Computed values

Task: estimate the r2SCAN+SOC result for the (11-20) surface of InAl3P2As2 [R3m] (6.0 Å film) (remark: doubtful: it includes the strain energy of another functional's geometry).
Answer: surface energy γ 0.9 J/m²